DFT results

r2SCAN+rVV10 on rescaled rev-vdW-DF2 geometries gives H/RuAl(110) with Al/Ru termination, H present as an atomic layer (10.5 at./nm² of H) (remark: the same calculation in rev-vdW-DF2 missed its lab check on pure metals; the slab may have a lower magnetic state) a mean E_ads(H) per atom, ref. ½ H2(g), exothermic < 0 of -0.77 eV.